DFT results

When BaCaZr2O6 (space group P4/mmm) (on the lattice of BaSrZr2O6) is calculated with PET-OMat-S+D3(BJ) (machine-learned potential), the bulk modulus is 148 GPa.

When CSi3 (space group P3m1) is calculated with PET-MAD-S 1.6 (machine-learned potential), the bulk modulus is 114 GPa.

When B2 AgSc (space group Pm-3m) is calculated with PBE, the bulk modulus is 81 GPa.

When SnSi6C7 (space group R3m) is calculated with PET-MAD-S 1.6+D3(BJ) (machine-learned potential), the bulk modulus is 198 GPa.

We ran MACE-MPA-0 (machine-learned potential) on MoTaC2 (space group P-3m1) and found that its bulk modulus is 406 GPa.

When ZrWGe4 (space group P2) is calculated with PET-MAD-S 1.6 (machine-learned potential), the bulk modulus is 129 GPa.

When KIrMnAs2 (space group I-4m2) is calculated with PET-OMat-S (machine-learned potential), the bulk modulus is 39 GPa.

When Li2Zn2GaSb (space group Pm) is calculated with SevenNet-l3i5 (machine-learned potential), the bulk modulus is 38 GPa.

When CrN3Ti4 (space group P63/mmc) is calculated with PET-OMat-S (machine-learned potential), the bulk modulus is 209 GPa.

When CSTl2 (space group R-3m) is calculated with PET-MAD-S 1.6 (machine-learned potential), the bulk modulus is 83 GPa.

We ran rigid-ion Morse (force field) on O5Sc2Sn (space group Cmcm) and found that its bulk modulus is 168 GPa.

We ran MACE-MPA-0 (machine-learned potential) on Ni5Pd3 (space group P2/m) and found that its bulk modulus is 184 GPa.

When InGa3S4 (space group P3m1) is calculated with PET-MAD-S 1.6+D3(BJ) (machine-learned potential), the bulk modulus is 38 GPa.

When ordered SnSe0.75S0.25 (space group Pm-3m) is calculated with r2SCAN, the bulk modulus is 57 GPa.

When AgBaBi (space group P63/mmc) is calculated with r2SCAN, the bulk modulus is 38 GPa.

We ran MACE-MPA-0 (machine-learned potential) on Sc3In2N5 (space group C2/m) and found that its bulk modulus is 172 GPa.

We ran PET-OMAD-S+D3(BJ) (machine-learned potential) on AgAlBr2Cl2 (space group Cm) and found that its bulk modulus is 26 GPa.

We ran MACE-MPA-0 (machine-learned potential) on Cu2PS2Y (space group I4/mmm) and found that its bulk modulus is 61 GPa.

When ordered AuAl0.25Ga0.75O2 (space group P-3m1) is calculated with MACE-MPA-0 (machine-learned potential), the bulk modulus is 141 GPa.

When wurtzstannite AZTS is calculated with r2SCAN, the bulk modulus is 60 GPa.

When Mn6PtNiN2 (space group P4/mmm) is calculated with PET-OMat-S (machine-learned potential), the bulk modulus is 80 GPa.

We ran PBEsol on Si11Sn (space group P-4m2) and found that its bulk modulus is 88 GPa.

We ran PET-OMat-S (machine-learned potential) on B4Fe5Mn5Si2 (space group Cm) and found that its bulk modulus is 196 GPa.

When tin(IV) oxide (SnO2) (space group R32) is calculated with rigid-ion Morse (force field), the bulk modulus is 30 GPa. Experiment gives SnO2 (P42/mnm) a bulk modulus of 205 GPa.

We ran PET-OMat-S (machine-learned potential) on CeZr (space group R-3m) and found that its bulk modulus is 56 GPa.

When ordered CdS0.5Se0.375Te0.125 (space group P3m1) is calculated with Stillinger-Weber (force field), the bulk modulus is 56 GPa.

We ran PET-OMat-S (machine-learned potential) on La2O6SiZn (space group P4/mmm) and found that its bulk modulus is 169 GPa.

When calomel (mercury monochloride) is calculated with rev-vdW-DF2, the bulk modulus is 21 GPa. Experimentally, it has a bulk modulus of 20.83 GPa (tetragonal, single crystal, 298 K, adiabatic, Hill average from single-crystal elastic constants, Brillouin scattering).

When Cu3Au-type Ir3Nb is calculated with PBEsol, the bulk modulus is 346 GPa.

We ran PET-OMat-S (machine-learned potential) on Fe3Mn5Pt8 (space group Amm2) (remark: not the ground state) and found that its bulk modulus is 169 GPa.

When AlMoOs2 (space group Fm-3m) is calculated with PBEsol, the bulk modulus is 302 GPa.

We ran GFN1-xTB (tight binding) on ordered Sn0.2Ge0.1Si0.7 (space group R3m) and found that its bulk modulus is 71 GPa.